Calculated properties

* ullmannite-type PdSbS, (001) facet, film 6.3 angstroms in thickness: PBE density of states within about 0.2 eV of the Fermi level 0.504 states/eV per atom
* beta-molybdenum monoboride, (001) facet, film 6.1 angstroms in thickness: r²SCAN density of states within about 0.2 eV of the Fermi level 0.625 states/eV per atom
* orthorhombic platinum silicide, (001) facet, film 5.9 angstroms in thickness: rev-vdW-DF2 density of states within about 0.2 eV of the Fermi level 0.532 states/eV per atom
* dizirconium silicide [I4/mcm, tetragonal], (101) facet, film 10.3 angstroms in thickness: LDA density of states within about 0.2 eV of the Fermi level 0.807 states/eV per atom
* Hf₅Te₄ [I4/m, tetragonal], (001) facet, film 7.6 angstroms in thickness: PBE density of states within about 0.2 eV of the Fermi level 0.919 states/eV per atom
* NiFeB₂ [Amm2, orthorhombic], (010) facet, film 7.1 angstroms in thickness: PBEsol density of states within about 0.2 eV of the Fermi level 0.589 states/eV per atom, spin polarisation near the Fermi level -21.72 %, largest spin moment on one atom 1.940 μB
* RuGe₂ [Fm-3m, cubic], (111) facet, film 13.5 angstroms in thickness: PBEsol density of states within about 0.2 eV of the Fermi level 0.647 states/eV per atom
* Ti2GeSi3 [C2], (100) surface, 4.2 Å film: r²SCAN density of states within about 0.2 eV of the Fermi level 0.480 states/eV per atom